HF on a (2×1)-O overlayer at threefold hollows on W(110), θ_O = 1/2 ML, non-dissociative adsorption, θ = 0.88 nm⁻²
functional: r²SCAN+rVV10
E_def(surface): 0.10 eV
distortion energy of the adsorbate, E_dist,ads: 0.07 eV
adsorbate-surface interaction energy E_int at the adsorbed geometry: -0.60 eV
nonlocal dispersion contribution to the adsorption energy: -0.12 eV
ΔE_ZPE on adsorption: 0.06 eV
highest harmonic ν̃ of the adsorbate: 3035 cm-1

Sb(OEt)3 adsorbed on hydroxylated α-Al2O3(0001), with 15.3 bridging OH per nm², non-dissociative adsorption, θ = 0.73 nm⁻²
functional: r²SCAN+rVV10
E_def(surface): 0.21 eV
distortion energy of the adsorbate, E_dist,ads: 0.23 eV
adsorbate-surface interaction energy E_int at the adsorbed geometry: -1.83 eV
nonlocal dispersion contribution to the adsorption energy: -0.58 eV

B2H6 on clean Ge(100)-p(2×2) with buckled dimers, non-dissociative adsorption, θ = 0.78 nm⁻²
functional: r²SCAN+rVV10
remark: at best metastable, as a reacted form is lower in r2SCAN+rVV10
E_def(surface): 0.02 eV
distortion energy of the adsorbate, E_dist,ads: 0.03 eV
adsorbate-surface interaction energy E_int at the adsorbed geometry: -0.43 eV
nonlocal dispersion contribution to the adsorption energy: -0.19 eV

SiMe4 adsorbed on α-cristobalite SiO2(101) with 2.4 OSiMe3 and 2.4 OH per nm², non-dissociative adsorption, θ = 0.61 nm⁻²
functional: r²SCAN+rVV10
remark: distant slab atoms move, so it may depend on the cell's size; one of several forms of this termination
E_def(surface): 0.03 eV
distortion energy of the adsorbate, E_dist,ads: 0.01 eV
adsorbate-surface interaction energy E_int at the adsorbed geometry: -0.39 eV
nonlocal dispersion contribution to the adsorption energy: -0.33 eV

SiMe3(NMe2) adsorbed on fluorinated bixbyite Y2O3(111), with 3.1 bridging F per nm², non-dissociative adsorption, θ = 0.52 nm⁻²
functional: r²SCAN+rVV10
E_def(surface): 0.11 eV
distortion energy of the adsorbate, E_dist,ads: 0.20 eV
adsorbate-surface interaction energy E_int at the adsorbed geometry: -1.52 eV
nonlocal dispersion contribution to the adsorption energy: -0.53 eV

SiH2(NHtBu)2 adsorbed on Ru(0001), with a quarter layer of O in hcp hollows (2×2), coverage 0.57 per nm², intact
functional: r²SCAN+rVV10
remark: at best metastable, as a reacted form is lower in r2SCAN+rVV10
E_def(surface): 0.04 eV
distortion energy of the adsorbate, E_dist,ads: 0.35 eV
adsorbate-surface interaction energy E_int at the adsorbed geometry: -2.31 eV
nonlocal dispersion contribution to the adsorption energy: -0.90 eV

NH3 over fluorinated m-HfO2(001) (7.6 F_br per nm²), non-dissociative adsorption, θ = 0.95 nm⁻²
functional: r²SCAN+rVV10
remark: one of several forms of this termination; the surface is metastable, as it has a lower form
E_def(surface): 0.26 eV
distortion energy of the adsorbate, E_dist,ads: 0.01 eV
adsorbate-surface interaction energy E_int at the adsorbed geometry: -1.86 eV
nonlocal dispersion contribution to the adsorption energy: -0.16 eV
ΔE_ZPE on adsorption: 0.13 eV
highest harmonic ν̃ of the adsorbate: 3567 cm-1

hexafluorobutadiene adsorbed on Si(100)-(2×1), with one NH2 and one H on each dimer, and every NH2 on the same side of the row, coverage 0.85 per nm², intact
functional: r²SCAN+rVV10
remark: at best metastable, as a reacted form is lower in r2SCAN+rVV10
E_def(surface): 0.01 eV
distortion energy of the adsorbate, E_dist,ads: 0.00 eV
adsorbate-surface interaction energy E_int at the adsorbed geometry: -0.44 eV
nonlocal dispersion contribution to the adsorption energy: -0.26 eV

HfCl4 adsorbed on the clean Ir(111) surface, non-dissociative adsorption, θ = 0.98 nm⁻²
functional: r²SCAN+rVV10
E_def(surface): 0.28 eV
distortion energy of the adsorbate, E_dist,ads: 2.68 eV
adsorbate-surface interaction energy E_int at the adsorbed geometry: -5.24 eV
nonlocal dispersion contribution to the adsorption energy: -0.85 eV
ΔE_ZPE on adsorption: 0.02 eV
highest harmonic ν̃ of the adsorbate: 364 cm-1

octafluorocyclobutane adsorbed on β-Si3N4(0001) with 6.0 NH2 and 6.0 NH per nm², non-dissociative adsorption, θ = 0.67 nm⁻²
functional: r²SCAN+rVV10
E_def(surface): 0.06 eV
distortion energy of the adsorbate, E_dist,ads: 0.02 eV
adsorbate-surface interaction energy E_int at the adsorbed geometry: -0.47 eV
nonlocal dispersion contribution to the adsorption energy: -0.37 eV

SiMe3Cl adsorbed on Si0.5Ge0.5(100)-(2×1), with one Cl on each dimer atom, coverage 0.82 per nm², intact
functional: r²SCAN+rVV10
remark: one random arrangement of the alloy
E_def(surface): 0.00 eV
distortion energy of the adsorbate, E_dist,ads: 0.00 eV
adsorbate-surface interaction energy E_int at the adsorbed geometry: -0.31 eV
nonlocal dispersion contribution to the adsorption energy: -0.22 eV

adsorbed HfCl4 on 4H-SiC(000-1):H with every surface C site bearing one H, non-dissociative adsorption, θ = 1.02 nm⁻²
functional: r²SCAN+rVV10
E_def(surface): 0.00 eV
distortion energy of the adsorbate, E_dist,ads: 0.00 eV
adsorbate-surface interaction energy E_int at the adsorbed geometry: -0.38 eV
nonlocal dispersion contribution to the adsorption energy: -0.31 eV
ΔE_ZPE on adsorption: 0.01 eV
highest harmonic ν̃ of the adsorbate: 399 cm-1

SiMe3(NEt2) adsorbed on hydroxylated monoclinic ZrO2(-111), with 4.5 bridging OH per nm², non-dissociative adsorption, θ = 0.75 nm⁻²
functional: r²SCAN+rVV10
E_def(surface): 0.18 eV
distortion energy of the adsorbate, E_dist,ads: 0.08 eV
adsorbate-surface interaction energy E_int at the adsorbed geometry: -1.18 eV
nonlocal dispersion contribution to the adsorption energy: -0.56 eV

atomic H adsorbed on bare anatase TiO2(001), 0.78/nm² coverage
functional: r²SCAN+rVV10
remark: a self-trapped state could be lower; the gap nearly closes, so it's sensitive to the cell and method; the real surface's reconstruction is left out
E_def(surface): 1.52 eV
adsorbate-surface interaction energy E_int at the adsorbed geometry: -4.40 eV
nonlocal dispersion contribution to the adsorption energy: -0.04 eV
ΔE_ZPE on adsorption: 0.32 eV
highest harmonic ν̃ of the adsorbate: 3556 cm-1

hexafluoroacetylacetone (enol) adsorbed on TiN(111), with a full layer of O in the places of the next N, coverage 1.08 per nm², intact
functional: r²SCAN+rVV10
remark: an idealized termination; a bond of the surface opens
E_def(surface): 2.16 eV
distortion energy of the adsorbate, E_dist,ads: 0.87 eV
adsorbate-surface interaction energy E_int at the adsorbed geometry: -4.00 eV
nonlocal dispersion contribution to the adsorption energy: -0.44 eV

NH2 adsorbate on a clean TiSi2(001) substrate (C54 phase), non-dissociative adsorption, θ = 0.64 nm⁻²
functional: r²SCAN+rVV10
remark: the thin slab distorts; the surface is metastable, as it has a lower form
E_def(surface): 0.15 eV
distortion energy of the adsorbate, E_dist,ads: 0.03 eV
adsorbate-surface interaction energy E_int at the adsorbed geometry: -3.84 eV
nonlocal dispersion contribution to the adsorption energy: -0.13 eV
ΔE_ZPE on adsorption: 0.21 eV
highest harmonic ν̃ of the adsorbate: 3518 cm-1